DFT results

At the r2SCAN shifted to the HSE06 gap level, Mo2PrTlO8 (space group P4/nnc) shows a RI (long-wavelength limit) of 2.08, an electronic part of the relative permittivity (εel) of 4.35, an index of refraction at 589 nm of 2.14, a birefringence in the long-wavelength limit of 0.034, a birefringence at a wavelength of 589 nm of 0.040 and a constringence of 26. According to r²SCAN, Bi3PS3 (space group P21/m) has a r²SCAN energy gap without spin-orbit interaction of 0.67 eV.